Simulation summary

| Formula | System | Functional | Remark | Ionization potential (IP) [eV] |
|---|---|---|---|---|
| MnCl2 | sheet | HSE03 | not the ground state | 7.52 |